First-principles data

| formula | space group | system | method | remark | result |
|---|---|---|---|---|---|
| Ca2Pd4ZnGe3 (calcium palladium zinc germanide) | P-4m2, no. 115 | silver incorporated on the palladium sublattice (AgPd) (site 1 of 3), 1-in-16 replacement | r²SCAN+SOC | - | density of states N(E) averaged over approximately EF ± 0.4 eV 0.469 states/eV per atom |
| cubic perovskite BaMoO3 | Pm-3m, no. 221 | cerium incorporated on the barium sublattice (CeBa), 25% Ce-doped | WC | doubtful: the run may have ended in a false, metastable or unconverged electronic or spin state | density of states N(E) averaged over approximately EF ± 0.4 eV 1.012 states/eV per atom; net spin magnetisation per cell 0.000 μB; maximum atom-resolved spin moment 0.000 μB |
| intermetallic Ir5In3 | Cmmm, no. 65 | - | HISS | - | density of states N(E) averaged over approximately EF ± 0.4 eV 0.445 states/eV per atom |
| Y2Rh3Cu | R-3m | neutral Rh vacancy, 24-atom cell | DFT (PBEsol) | - | density of states N(E) averaged over approximately EF ± 0.4 eV 0.735 states/eV per atom |
| SrCuO2 (strontium copper oxide) | Cmcm, no. 63 | - | r²SCAN+SOC | - | density of states N(E) averaged over approximately EF ± 0.4 eV 0.166 states/eV per atom |
| intermetallic Y2ZrPd9 | P4/mmm, no. 123 | neutral native yttrium interstitial (Y_i), 24 atoms/cell | r²SCAN+SOC | - | density of states N(E) averaged over approximately EF ± 0.4 eV 0.197 states/eV per atom |
| intermetallic IrRh6Zn | P4/mmm, no. 123 | - | DFT (r2SCAN) | - | density of states N(E) averaged over approximately EF ± 0.4 eV 0.987 states/eV per atom |
| intermetallic Pd2CdIn5 | Amm2, no. 38 | - | N12 | doubtful: it relaxed to a cell whose proportions differ from the given one's by over 8% | density of states N(E) averaged over approximately EF ± 0.4 eV 0.317 states/eV per atom; mixing enthalpy with respect to Cmcm PdIn3 and Cmcm PdCd3 -11.60 meV per atom |
| intermetallic Sc2Mn3Al | R-3m, no. 166 | magnesium incorporated on the scandium sublattice (MgSc), 1-in-8 replacement | MS-PBEl | - | density of states N(E) averaged over approximately EF ± 0.4 eV 0.827 states/eV per atom |
| Mg2VO4 | Fd-3m | Cl substituting for O, 6.25% Cl | hybrid DFT (HSE06) | doubtful: the cells may differ in a second way, such as a distortion that only some of them made, so their differences needn't come from the stated change | density of states N(E) averaged over approximately EF ± 0.4 eV 0.000 states/eV per atom |
| Pt2Ni3Sn4 | P3m1 | - | DFT (r2SCAN) | - | density of states N(E) averaged over approximately EF ± 0.4 eV 0.424 states/eV per atom |
| intermetallic La2AgAu3Sn4 | P-4m2, no. 115 | - | N12 | - | density of states N(E) averaged over approximately EF ± 0.4 eV 0.486 states/eV per atom |